{"compound": "β-potassium silyl", "space_group": "Pnma", "system": "neutral interstitial H (H_i), 40-atom host supercell", "method": "r²SCAN", "remark": "doubtful", "calculated largest energy gap near the Fermi level [eV]": 0.767}
{"compound": "AgAl5", "space_group": "P3m1", "method": "r²SCAN", "a-axis lattice constant [angstrom]": 2.853, "unit cell dimension c [angstrom]": 27.54}
{"compound": "Hf4NbCN4", "space_group": "Cm", "system": "neutral O interstitial, 30-atom cell, from the pure elements", "method": "GGA-PBEsol", "E_form [eV]": -0.1}
{"compound": "Na4AuCoO5", "space_group": "Cmcm", "system": "neutral Na vacancy (4-fold site), 44-atom cell", "method": "optB88-vdW", "net spin magnetic moment per cell [μ_B]": 15, "largest on-site spin moment [μ_B]": 2.740}
{"compound": "NbPtSi", "space_group": "Pnma", "method": "OFR2", "remark": "doubtful: it includes the strain energy of another functional's geometry", "E_f [eV atom⁻¹]": -0.8}
{"compound": "hexagonal β-CuCNS", "system": "S-site Sn (Sn_S), sublattice concentration 1/8", "method": "HSE", "calculated gap between the highest occupied and lowest unoccupied levels [eV]": 0.000}
{"compound": "Ca3WN3", "space_group": "P6_3/m", "system": "(0001) facet, slab thickness = 7.5 Å", "method": "PET-MAD-S 1.6 (machine-learned potential)", "surface energy γ [J/m^2]": 0.8}
{"compound": "CrCo3", "space_group": "Pm-3m", "method": "vdW-DF2", "N(E) within ~0.4 eV of EF [states/eV per atom]": 1.795, "largest on-site spin moment [μ_B]": 0.000}
{"compound": "Zr6C3N2", "space_group": "C2/m", "system": "(110) facet, slab thickness = 4.7 Å", "method": "HSE", "N(E) within ~0.2 eV of EF [states/eV per atom]": 0.463}
{"compound": "monoclinic nickel tungsten oxide", "system": "(110) facet, slab thickness = 3.5 Å", "method": "r²SCAN", "remark": "not the ground state; doubtful: this method may have relaxed the cell to another structure than the given one", "surface energy γ [J/m^2]": 1.1}
{"compound": "Zr5Ti3N8", "space_group": "Cmm2", "system": "neutral Zr vacancy (site 4 of 4), 32-atom cell", "method": "HSE", "N(E) within ~0.4 eV of EF [states/eV per atom]": 0.272}
{"compound": "Ti2Cu2Al11Ga", "space_group": "C2/m", "system": "middle pair", "method": "HSE", "N(E) within ~0.4 eV of EF [states/eV per atom]": 0.248}
{"compound": "ordered Mg1.5Zn0.5ScAu", "space_group": "P-4m2", "system": "Zn-site Hg (Hg_Zn), sublattice concentration 1/4", "method": "MS-B86bl", "N(E) within ~0.4 eV of EF [states/eV per atom]": 0.478}
{"compound": "titanium monosilicide", "space_group": "Cmmm", "system": "(100) facet, slab thickness = 12.6 Å", "method": "r²SCAN+rVV10", "remark": "doubtful", "N(E) within ~0.2 eV of EF [states/eV per atom]": 0.554}
{"compound": "Ba4Sr5Ir", "space_group": "I4/mmm", "system": "neutral Sr vacancy (14-fold site), 30-atom cell, from the pure elements", "method": "PET-MAD-S 1.6 (machine-learned potential)", "E_form [eV]": 1.2}
{"compound": "Cd3Hg2Zn2S7", "space_group": "R3m", "system": "S-site P (P_S) (next to 3 Cd and 1 Hg), 14.3% P doping", "method": "GAM", "remark": "doubtful", "net spin magnetic moment per cell [μ_B]": 0.353, "largest on-site spin moment [μ_B]": 0.148}
{"compound": "Nb5SiAs2", "space_group": "C2/c", "system": "neutral H in an interstitial position (H_i), 32-atom host supercell", "method": "optB88-vdW", "N(E) within ~0.4 eV of EF [states/eV per atom]": 0.554}
{"compound": "ordered HfPtSe1.5Te2.5", "space_group": "Cm", "method": "rVV10", "E_f [eV atom⁻¹]": -0.6}
{"compound": "Li8N2Te", "space_group": "I4_1md", "system": "N-site As (As_N), sublattice concentration 1/8", "method": "HSE", "ΔE_sub [eV]": -0.4}
{"compound": "zinc-blende ZnPo", "system": "(110) facet, slab thickness = 20.0 Å", "method": "GGA-PBEsol", "VBM depth below vacuum [eV]": 4.6}
{"compound": "LaNbMnGe2", "space_group": "I-4m2", "system": "(100) facet, slab thickness = 4.0 Å", "method": "HSE12", "net spin moment [μB/atom]": 0.2}
{"compound": "TiWP2", "space_group": "P-3m1", "system": "(11-20) facet, slab thickness = 11.2 Å", "method": "SevenNet-l3i5 (machine-learned potential)", "surface energy γ [J/m^2]": 1.7}
{"compound": "Sn7Ge2Si7", "space_group": "P2", "system": "neutral Sn-on-Ge antisite, 32-atom cell, from the pure elements", "method": "PET-OMat-S (machine-learned potential)", "E_form [eV]": 0.1}
{"compound": "MgLa2YCo", "space_group": "P4/mmm", "system": "neutral Y-site vacancy (V_Y), 30-atom supercell, elemental reference states", "method": "GGA-PBEsol", "remark": "doubtful", "E_form [eV]": 2.0}
{"compound": "Ta7Cr6", "system": "(10-11) thin film, slab thickness of about 8 Å", "method": "GGA-PBEsol", "N(E) within ~0.2 eV of EF [states/eV per atom]": 1.172}
{"compound": "chromium tetraboride", "space_group": "Immm", "system": "B-site P (P_B), sublattice concentration 1/24", "method": "HSE", "N(E) within ~0.4 eV of EF [states/eV per atom]": 0.098}
{"compound": "Ta3TiC4", "space_group": "R-3m", "system": "(11-20) facet, slab thickness = 4.7 Å", "method": "HSE", "calculated energy gap [eV]": 0.0}
{"compound": "W3MoS2Se6", "space_group": "P-6m2", "system": "neutral Se vacancy (site 2 of 3), 36-atom cell, from the pure elements", "method": "HSE", "remark": "doubtful: it includes the strain energy of another functional's geometry", "E_form [eV]": 3.1}
{"compound": "MoSi2-type Au2Al", "method": "r²SCAN+SOC", "cell volume per atom [Å³/atom]": 16}
{"compound": "Sc2CrC2", "space_group": "C2/m", "system": "Sc-site Ti (Ti_Sc) (4-fold site), sublattice concentration 1/12", "method": "OFR2", "N(E) within ~0.4 eV of EF [states/eV per atom]": 0.595}
{"compound": "AuCu3In", "space_group": "Imma", "system": "(100) surface, 8.2 Å film", "method": "GAM", "remark": "doubtful: it includes the strain energy of another functional's geometry", "surface energy γ [J/m^2]": 1.0}
{"compound": "BaCa2Zn2Ga2", "space_group": "R-3m", "system": "(11-20) surface, 6.8 Å film", "method": "GGA-PBEsol", "calculated energy gap [eV]": 0.0}